Calculated properties

MgCu (Cmcm) | PBEsol | density of states within about 0.2 eV of the Fermi level: 0.337 states/eV per atom | mean Fermi velocity: 9.371 10⁵ m/s | Drude plasma energy (mean over directions): 7.679 eV | resistivity times mean free path, ρλ (mean over directions): 8.815 10⁻¹⁶ Ω m²
BaMoN2 (P4/nmm, no. 129) | PBEsol | density of states within about 0.2 eV of the Fermi level: 0.815 states/eV per atom
CuGaW2O6 (R3, no. 146), +1.6% equibiaxial strain in (0001), other strain components zero | PBEsol | density of states within about 0.2 eV of the Fermi level: 0.519 states/eV per atom | energy relative to the unstrained cell: 6.841 meV/atom | mean in-plane stress, positive in tension: 6.216 GPa
Cu2As (P4/nmm, no. 129) | LDA | density of states within about 0.2 eV of the Fermi level: 0.330 states/eV per atom
Ba2ScZrO6 (C2/m, no. 12), keeping the Ba2YZrO6 lattice | PBEsol | density of states within about 0.2 eV of the Fermi level: 0.707 states/eV per atom
VHfCN (I4_1md, no. 109) | rSCAN | density of states within about 0.2 eV of the Fermi level: 0.523 states/eV per atom
AuAg2Zn (I4/mmm), on the lattice of AuCu2Zn | optB88-vdW | density of states within about 0.2 eV of the Fermi level: 0.250 states/eV per atom | mean Fermi velocity: 13.30 10⁵ m/s
TaV2Ru (F-43m, no. 216) | r²SCAN | density of states within about 0.2 eV of the Fermi level: 0.628 states/eV per atom | mean Fermi velocity: 4.455 10⁵ m/s | Drude plasma energy (mean over directions): 5.449 eV | resistivity times mean free path, ρλ (mean over directions): 9.311 10⁻¹⁶ Ω m²
A15 Fe (Pm-3n) | r²SCAN | density of states within about 0.2 eV of the Fermi level: 0.765 states/eV per atom | largest spin moment on one atom: 2.819 μB; vs observed: Fe (γ, Fm-3m): ordered moment 0.7 μB (for Fe, neutron diffraction)
AlB2-type ZrB2, (10-10) biaxial strain, ε = -1% | LDA | density of states within about 0.2 eV of the Fermi level: 0.101 states/eV per atom | energy relative to the unstrained cell: 4.181 meV/atom | mean in-plane stress, positive in tension: -6.893 GPa
PtGe (P3m1, no. 156) | LDA | density of states within about 0.2 eV of the Fermi level: 0.534 states/eV per atom
NbPtGe (P63mc) | SOGGA | density of states within about 0.2 eV of the Fermi level: 0.680 states/eV per atom
Ti2VSi2 (P4/mbm, no. 127), uniaxially strained by +0.5% along [110] | HSE06 | density of states within about 0.2 eV of the Fermi level: 0.356 states/eV per atom | energy relative to the unstrained cell: 0.331 meV/atom | uniaxial stress, positive in tension: 1.479 GPa
CoNi2In2 (P3m1, no. 156) | optPBE-vdW | density of states within about 0.2 eV of the Fermi level: 1.073 states/eV per atom | spin polarisation near the Fermi level: -36.78 % | largest spin moment on one atom: 0.997 μB
SbCu (P6_3/mmc, no. 194) | optB88-vdW | density of states within about 0.2 eV of the Fermi level: 0.440 states/eV per atom | mean Fermi velocity: 7.855 10⁵ m/s
ordered PdGe0.4Si0.6 (P4/mmm, no. 123), keeping the Ru5Ge2Si3 lattice | r²SCAN | density of states within about 0.2 eV of the Fermi level: 0.283 states/eV per atom
MnCo4Ga3 (R-3m, no. 166), (0001) biaxial strain, ε = -1.2% | HISS | density of states within about 0.2 eV of the Fermi level: 0.321 states/eV per atom | spin polarisation near the Fermi level: -44.97 % | largest spin moment on one atom: 4.160 μB
Eu2HfZrP4 (P2/m, no. 10) | PBEsol (remark: not the ground state) | density of states within about 0.2 eV of the Fermi level: 1.288 states/eV per atom | spin polarisation near the Fermi level: 85.38 % | shear modulus (Hill average): 64.29 GPa | Young's modulus (Hill average): 157.6 GPa | largest spin moment on one atom: 6.556 μB | Poisson's ratio (Hill average): 0.226
CrNi4 (I4/m, no. 87), keeping the WNi4 lattice | PBEsol | density of states within about 0.2 eV of the Fermi level: 1.408 states/eV per atom
ZrAl (Pnma, no. 62) | LDA (VWN) | density of states within about 0.2 eV of the Fermi level: 0.498 states/eV per atom
ZrAlSe (P4/nmm), on the lattice of ZrGaSe | HSE06 | density of states within about 0.2 eV of the Fermi level: 0.316 states/eV per atom
Pt2CuAl (I4/mmm, no. 139) | PBEsol | density of states within about 0.2 eV of the Fermi level: 0.246 states/eV per atom | mean Fermi velocity: 9.466 10⁵ m/s | shear modulus (Hill average): 82.23 GPa | Young's modulus (Hill average): 219.5 GPa | elastic constant C11: 310.6 GPa | elastic constant C12: 172.5 GPa
Co3Ga2Al (P4/mmm) | HSE06 | density of states within about 0.2 eV of the Fermi level: 0.249 states/eV per atom | shear modulus (Hill average): 121.5 GPa | Young's modulus (Hill average): 304.4 GPa | elastic constant C11: 341.2 GPa | elastic constant C12: 137.1 GPa | elastic constant C13: 137.2 GPa
BaPtSn (P-6m2, no. 187) | WC | density of states within about 0.2 eV of the Fermi level: 0.701 states/eV per atom | mean Fermi velocity: 4.902 10⁵ m/s